DFT results

NpAu2Si2 (I4/mmm, no. 139), (100) facet, 8.3 Å thick layer
functional: DFT-r2SCAN
remark: doubtful: it includes the strain energy of another functional's geometry
specific surface energy: 1.14 J m-2

Y2C electride (R-3m, no. 166), neutral oxygen interstitial (O_i), supercell size: 36 atoms, chemical potential limit: C-rich
functional: DFT (LDA)
remark: doubtful: it includes the strain energy of another functional's geometry
E_form: -6.70 eV

ScTiIrNi (F-43m, no. 216)
functional: MACE-MPA-0 (machine-learned potential)
bulk elastic modulus: 165 GPa

VMoRu (P4/nmm, no. 129)
functional: BEEF-vdW
mean density of states in a window of roughly ±0.2 eV centred on EF: 0.751 states/eV per atom

Sr2AuGe3 (Fmmm, no. 69), gallium incorporated on the germanium sublattice (Ga_Ge) (site 2 of 2), substitution level 1/12
functional: PET-OMat-S (machine-learned potential)
substitution energy: -0.09 eV

ZrMo2SiC4 (P3m1, no. 156)
functional: r²SCAN+SOC
mean density of states in a window of roughly ±0.4 eV centred on EF: 0.351 states/eV per atom

CrSeI (P2_1/m, no. 11), ultrathin sheet, 1L
functional: TM
conduction band minimum below the vacuum level: 4.28 eV

V3Zn3Al (P6_3/m, no. 176), (0001) facet, 6.5 Å thick layer
functional: PET-OMAD-S (machine-learned potential)
specific surface energy: 1.81 J m-2

Hf2ZnC (R-3m, no. 166), neutral carbon vacancy defect (Vac_C), 28-atom supercell, referenced to the pure elements
functional: r²SCAN+SOC
remark: doubtful: it includes the strain energy of another functional's geometry
E_form: 3.26 eV

SiS2, slab model of the (010) surface, film thickness ~12 Å
functional: DFT-HSE06
E_vac − E_VBM: 7.38 eV

HfNi4Al3 (P4/mmm), Pb substituting for Al (site 3 of 3), 1 in 12
functional: DFT (LDA)
mean density of states in a window of roughly ±0.4 eV centred on EF: 0.532 states/eV per atom

AlGeO3 (P-31m, no. 162)
functional: MACE-MPA-0 (machine-learned potential)
mean atomic volume: 12.2 Å³ per atom